TiO2-II in Pbcn | GGA-PBE | hole mass (harmonic mean over directions) 1.559 m_e [lab value: TiO2 (anatase, I41/amd): hole mass 0.8 m_e]
BaSrZr2O6 in P4/mmm, +3% biaxial strain in the (001) plane | GGA-PBEsol (remark: doubtful) | hole mass (harmonic mean over directions) 1.292 m_e
Ga5P2As3 in R3m, -1.5% biaxial strain in the (0001) plane | GGA-PBEsol | hole mass (harmonic mean over directions) 0.146 m_e | energy relative to the unstrained cell 5.770 meV/atom | mean in-plane stress, positive in tension -2.780 GPa
SnGeSi2O8 in P1, +0.5% biaxial strain in the (001) plane | GGA-PBE (remark: doubtful) | hole mass (harmonic mean over directions) 3.073 m_e